Simulation summary

At the HSE06 level, W at the Ga position in IGZO (P2/m) (Ga and Zn ordered in rows, charge +1, spin 1, about Cs symmetry, nucleus: Ga with 5 O at 1.86 to 2.17 Å, 3.36 Å from the atom with the most spin, mean of 2 alike) (remark: the sign means little, as η is near 1) shows a C_Q(⁶⁹Ga) of -14.1 MHz and an asymmetry parameter of the electric-field-gradient (EFG) tensor of 0.96.
At the PBEsol ΔSCF on r²SCAN+rVV10 geometries level, a Si atom (in C6H14NSi; bonded to N, and to 4 Ta of the surface) of reacted SiH3(NiPr2) (split into C6H14NSi (on Ta) and 3 × H (on Ta)) on bare Ta(110) (coverage 0.81 per nm²) (remark: not checked against measurements; other products may be lower) shows a vacuum-referenced Si 2p3/2 BE shift (adsorbate-free substrate's work function added) from the gas-phase SiH3(NiPr2) value for Si with bonds to 3 H and N of -2.75 eV.